First-principles data

In$_2$Pd$_2$MgLi [P-3m1]
functional: r2SCAN meta-GGA
mean Bader basin volume (Li): 3.5 Å³
mean Bader basin volume (Mg): 6.2 Å³
mean Bader basin volume (Pd): 24.4 Å³
mean Bader basin volume (In): 21.8 Å³

IrCr$_4$Mo [F-43m]
functional: r2SCAN meta-GGA
permittivity at 633 nm (ε1): -6.1
permittivity at 633 nm (ε2): 49

Al$_2$Ta$_2$Ti$_3$ [R-3m]
functional: r2SCAN meta-GGA
mean Bader charge (Ti): 0.98 e
mean Bader charge (Ta): -0.73 e
mean Bader charge (Al): -0.73 e

GaPt$_5$Ti [P4/mmm]
functional: r2SCAN meta-GGA
plasma frequency: 4.08 eV
rms Fermi velocity: 5.31 ×10⁵ m/s
resistivity times mean free path: 18.9 ×10⁻¹⁶ Ω m²
lowest plasma frequency: 3.02 eV
highest plasma frequency: 4.51 eV
resistivity times mean free path along best axis: 15.6 ×10⁻¹⁶ Ω m²